Computed values

According to TASK on r2SCAN+rVV10 geometries, an orthorhombic (Pca2_1) Hf0.5Zr0.5O2(001) ferroelectric capacitor with Ti-terminated TiN(111) electrodes at zero bias (8 cation planes thick, ordered alloy, rock-salt TiN strained to fit the film, abrupt single-domain model, polarization counted from cubic fluorite, with Ta in place of all the outermost cations and 1/2 O added for each outermost cation at its top interface) (remark: not checked against measurements) has a difference in average electron barrier height of the two interfaces (polarization up minus down) of 0.30 eV.